Calculated properties

When Sn<sub>8</sub>PbSi in I-4 is calculated with r2SCAN+SOC, the mean atomic volume is 34 Å³ per atom.
We ran rVV10 on HgSnSe in Cmme and found that its lowest optical-branch frequency at the BZ center (negative for an imaginary mode) is -46.01 cm⁻¹.
When Ba<sub>2</sub>IrCu in R3m (+1.5% biaxial strain in (0001), no Poisson relaxation) is calculated with PET-OMAD-S (machine-learned potential), the lowest optical-branch frequency at the BZ center (negative for an imaginary mode) is 52.64 cm⁻¹.
We ran PBEsol on Ta<sub>2</sub>WNb in F-43m (at the lattice parameters of Ta<sub>2</sub>WMo) and found that its average DOS within approximately ±0.2 eV of the Fermi level is 0.968 states/eV per atom and its average electron speed at the Fermi level is 6.637 10⁵ m/s.